Calculated properties

* Sr-Hg-Pb compound SrHgPb in P6_3mc: HSE06 hybrid DFT computed Eg 0.00 eV